Formula; Symmetry; Functional; Energy of formation [eV/atom]
Cu5Si2; P-42c; r2SCAN; -0.01
TiIrP; P63mc; r2SCAN; -0.92
NaCdAs; Pnma; r2SCAN; -0.51
Ir2B; P21/m; r2SCAN; -0.20
ScGaTe2Se; Pnma; r2SCAN+rVV10; -1.07
SnV3O8; P1; r2SCAN+U; -2.31
CoCuGa3; P3m1; r2SCAN; -0.19
LaCmAu2; C2/m; r2SCAN; -0.85
SrCuS2O6; P-1; r2SCAN; -1.80
TiNiGe; P3m1; r2SCAN; -0.72
CaMnNbN3; Cc; r2SCAN; -1.11
PtGa2SiS6; P-1; r2SCAN+rVV10; -0.70
Mg3Ru2In5; Cmme; r2SCAN; -0.15
CsBa2Au2Bi; P-3m1; r2SCAN+rVV10; -0.75
Ni7IrTa4Te8; Cm; r2SCAN+rVV10; -0.39
W2CuSn; P3; r2SCAN; 0.07